We ran GW (G0W0@r2SCAN) on the potassium cadmium arsenide KCdAs (P4/nmm) (start: r²SCAN) and found that its calculated band-gap energy is 1.0 eV. We ran DD-r2SCANH with spin-orbit coupling on iodic anhydride (C2) and found that its calculated band-gap energy is 4.9 eV. When AgBiSBr2 (Cmcm) is calculated with HSE06, the calculated band-gap energy is 1.3 eV. When the calcium mercury oxide CaHgO2 (R-3m) is calculated with G0W0 with spin-orbit coupling, the calculated band-gap energy is 4.3 eV. We ran HSE06 on ErSc3O6 (Ia-3) (remark: 4f levels left out) and found that its calculated band-gap energy is 5.5 eV. We ran r²SCAN on the Li-Pt-Ga compound Li2PtGa (F-43m) and found that its calculated band-gap energy is 0.0 eV. When TlIn3I4 (Pm) is calculated with HSE06, the calculated band-gap energy is 1.8 eV. When ordered Sn0.5Ge0.5I2 (P2/c) is calculated with HSE06, the calculated band-gap energy is 1.7 eV. We ran HSE06 with spin-orbit coupling on the lead lanthanum sulfide PbLa2S4 (Cc) and found that its calculated band-gap energy is 2.2 eV. When Lu1 Mg2 O6 Sb1 (R3) is calculated with HSE06, the calculated band-gap energy is 5.3 eV. When the sodium lithium vanadium oxide Na2LiVO4 (Pc) is calculated with HSE06, the calculated band-gap energy is 5.7 eV. We ran HSE06 on Ga2AsS2 (P-3m1) and found that its calculated band-gap energy is 1.8 eV.